Calculated properties

OH on clean NiSi(010) (Pnma setting, b the shortest axis), undissociated, 0.89 molecules/nm² by rev-vdW-DF2 (remark: may include a relaxation of the slab itself; the thin slab distorts; the surface is metastable, as it has a lower form) -> shortest O-Si bond length between adsorbate and surface 1.66 Å
the first intermediate in the aqueous cleavage of the Ge-O bond of Ge(OH)3-OH by H3PO4, 3 further explicit waters, etchant at 1 mol/L, associative path; at this point: adduct by B3LYP-D4/C-PCM -> internuclear distance of the scissile Ge–O bond to the leaving group 1.828 Å
the gas-phase reaction Nb(NtBu)(NEtMe)3 → Nb(NtBu)(NEtMe)2 + NEtMe by PBE0-D3(BJ) (remark: not checked against measurements) -> BDE at 298 K 339.6 kJ mol⁻¹, reaction entropy ΔSr (298 K, 1 bar) 210 J/(mol K)
H on O's site in a stack of monoclinic HfO2(010) between TiN(001) electrodes with 7.5 more O per nm², 2.0 angstrom from the electrode's outer atomic plane at interface no. 1, bonding partners 1 Hf and 1 Ti, 9.4×10¹³ per square centimetre by LAK (remark: one site in one model; the defect moves or rebonds away from this site; includes a wider rearrangement of the stack; not checked against measurements) -> E_f at the electrode's EF (H2 and O2 molecule references) 2.29 eV
gaseous MoO(NH2), name: amidooxomolybdenum by ωB97M-V//ωB97X-D3(BJ) -> Mo 5s contribution to the orbital from which the electron is removed in vertical ionisation 46 %, Mo 4d contribution to the orbital from which the electron is removed in vertical ionisation 30 %, O 2p contribution to the orbital from which the electron is removed in vertical ionisation 15 %, weight of the vertical-ionisation hole orbital outside the span of the occupied free-atom shells 9 %, root-mean-square radius of the orbital emptied on vertical ionisation 1.7 Å
rutile TiO2 with 2 Al_Ti and 1 V_O per 8-f.u. cell, (101) film commensurately strained to a IrO2 substrate, minimum-energy configuration among those examined, P1, ideal rutile crystal axes, single domain, 0 K, all strains held constant by r²SCAN+rVV10 with PBEsol's Born charges and ε∞ (remark: this method missed its lab check; undoped rutile TiO2 comes out much too soft) -> isotropic average of the static dielectric tensor 43.3, through-thickness static relative permittivity 60.3, εs along a 30.8, b-axis static dielectric constant 29.1, static dielectric constant along c 70.0
gas-phase dissociative ionization e⁻ + GaBr3(thf) → GaBr2(thf) + Br⁺ + 2 e⁻, thf: tetrahydrofuran by ωB97M-V//ωB97X-D3(BJ) (remark: not checked against measurements) -> thermodynamic threshold (T = 0 K) 15.47 eV
Mo-site vacancy in a-MoN, avg. over sites by RPBE on r²SCAN geometries (remark: not checked against measurements; a learned potential made the glass; sites were chosen for an easy hop of the host's atom) -> energy of formation with respect to bulk Mo 1.34 eV